DFT results

MACE-MPA-0 (machine-learned potential) run on MoNiAs2 in P63/mmc finished: bulk modulus B = 170 GPa
PET-OMat-S (machine-learned potential) run on Cs5KSbAs in P3m1, 2 + 2 superlattice finished: bulk modulus B = 9 GPa
DFT (PBEsol) run on NiPt2Pd2Fe3 in I4mm, 1/1 superlattice finished: bulk modulus B = 217 GPa
DFT (PBEsol) run on SrBaO2 in P-6m2, 3/3 superlattice finished: bulk modulus B = 82 GPa